Task: estimate the rev-vdW-DF2 result for c-CH2CH2CH2CH2CHCH on TiN(100) with mixed N/Ti termination.
Answer: longest C-C bond length in the adsorbate 1.53 Å